amorphous SiO2 with 4.1 OH per nm², band of the symmetric Si-Cl stretch of Cl bonded to Si (mixed with the skeletal bend at SiH bonded to two Cl and O; one mode per cell) at the reacting site after the step O-H* + SiHCl3 → O-SiHCl2* + HCl, 1.5 nm² cell by r²SCAN+rVV10 (remark: one small patch, and a learned potential made the glass; the product may have lower forms; less sure, as it couples to atoms that were held) => contribution of the assigned motion to the band 67 %